Computed values

monoclinic TaMn2Na2Se6 (space group C2/m) was studied in r2SCAN, where its V_zz(Na) equals -0.33 ×10²¹ V/m², its EFG asymmetry parameter η at the Na site equals 0.38, its absolute value of eQV_zz/h at the sodium nucleus equals 0.840 MHz, its highest ν_NQR(Na) equals 0.430 MHz, its V_zz(Mn) equals 1.32 ×10²¹ V/m² and its EFG asymmetry parameter η at the Mn site equals 0.45. Within r2SCAN, orthorhombic InLa (space group Pmma) is found to have an absorption cross section per unit volume of a small sphere in water from 400 to 700 nm of 16 μm²/μm³ and an absorption cross section per unit volume of a small sphere in water from 700 to 1350 nm of 4.5 μm²/μm³. Within r2SCAN+U, trigonal Ru2MnBa3O9 (space group P-3m1) is found to have a m_e* (DOS) of 11 m_0, an effective density of states in the conduction band at 300 K of 9.1e+20 cm^-3, a spacing of the two lowest conduction bands in the spin channel of the CBM of 0.00 eV, a hole effective mass m_h* of 4.3 m_0, a valence-band density-of-states effective mass of 8.5 m_0 and an effective valence band density of states (300 K) of 6.3e+20 cm^-3. NiAs-type magnesium telluride (space group P6_3/mmc) was studied in r2SCAN+rVV10 shifted to the HSE06 gap, where its static refractive index n(0) equals 2.81, its ε_∞ equals 7.92, its refractive index n (λ = 589 nm) equals 3.10, its birefringence in the long-wavelength limit equals 0.023, its 589 nm birefringence equals 0.035 and its direct absorption onset at α = 1 μm⁻¹ equals 2.96 eV. triclinic C22H24N4O4Zn (space group P-1) was studied in r2SCAN+rVV10, where its elastic stiffness C11 equals 24.4 GPa, its elastic stiffness C12 equals 14.0 GPa, its elastic stiffness C13 equals 19.6 GPa, its elastic stiffness C22 equals 23.8 GPa, its elastic stiffness C23 equals 16.8 GPa and its elastic stiffness C33 equals 22.4 GPa. Within r2SCAN, tetragonal ZnCuBaSi2 (space group I-4m2) is found to have a resistivity × MFP, worst axis of 17.4 ×10⁻¹⁶ Ω m². cubic ZnLiK2F6 (space group Fm-3m) was studied in r2SCAN, where its magnetic moment per atom equals 0.10 μB per atom. Within r2SCAN, rhombohedral RhNi2Ba (space group R3m) is found to have an enthalpy of formation of -0.05 eV per atom.